Computed values

With DFT (r2SCAN), we obtain for PdRhHfSc (F-43m) a volume-normalised absorption cross-section of a small spherical particle in water over 400–700 nm of 25 μm²/μm³ and a volume-normalised absorption cross-section of a small spherical particle in water over 700–1350 nm of 6.9 μm²/μm³.

Calculations on Al4IrCo2 (R-3m) with DFT (r2SCAN) yield an average Bader volume of Co of 21.1 Å^3, an average Bader volume of Ir of 26.1 Å^3 and an average Bader volume of Al of 6.4 Å^3.

With DFT (r2SCAN), we obtain for Sr3ScB3O9 (R-3) a 3d-projected electron count per Sc site in the occupied bands of 1.2, a centroid of the occupied Sc 3d PDOS (E_VBM = 0) of -3.08 eV, a 2p-projected electron count per B site in the occupied bands of 1.0, a centroid of the occupied B 2p PDOS (E_VBM = 0) of -4.07 eV, a 2p-projected electron count per O site in the occupied bands of 5.1 and a centroid of the occupied O 2p PDOS (E_VBM = 0) of -2.36 eV.

With DFT (r2SCAN), we obtain for Rh5NiSc2B2 (P4/mbm) a density of electronic states at ε_F of 0.47 per eV per atom.

Calculations on InCo5 (Cmmm) with DFT (r2SCAN) yield an average Bader volume of Co of 12.0 Å^3 and an average Bader volume of In of 15.4 Å^3.

With r2SCAN+U, we obtain for HfCr2TlO8 (P2/c) a size of the spin moment per chromium atom with spin-orbit interaction included of 0.44 μB and a total spin moment (SOC included) of 1.00 μB per formula unit.

Calculations on NiPO4 (P2_1/c) with hybrid DFT (HSE06) yield a theoretical min. direct gap of 3.05 eV.

Calculations on skutterudite Co2Ge3S3 (R-3) with hybrid DFT (HSE06) yield a theoretical band-gap energy of 1.2 eV.

With r2SCAN+rVV10 shifted to the HSE06 gap, we obtain for Cd2Ag3Cl8 (C2/m) a theoretical absorption onset energy minus bandgap of 0.04 eV, an absorption threshold for vertical transitions at α = 10 μm⁻¹ of 0.72 eV, a direct optical absorption coefficient α at λ = 589 nm of 8.4 per μm and a η_max of an ideal 0.5 μm thick solar cell (direct transitions only) of 19.9 %.

Calculations on CuLaCa2Sr (P4/mmm) with DFT (r2SCAN) yield an orbital-resolved DOS at E_F for Sr 4d (eV⁻¹ per Sr atom) of 1.06, an orbital-resolved DOS at E_F for Ca 3d (eV⁻¹ per Ca atom) of 0.65, an orbital-resolved DOS at E_F for La 5d (eV⁻¹ per La atom) of 1.78, an orbital-resolved DOS at E_F for La 4f (eV⁻¹ per La atom) of 0.17 and an orbital-resolved DOS at E_F for Cu 3d (eV⁻¹ per Cu atom) of 0.070.

Calculations on InAuTl2Br6 (P1) with r2SCAN+rVV10 yield an electron effective mass of 0.54 m0.

Calculations on PtCa6P2 (P-62m) with r2SCAN+rVV10 yield a resistivity–mean free path product along the worst axis of 117 ×10⁻¹⁶ Ω m² and a degree of transport spin polarisation of 11 %.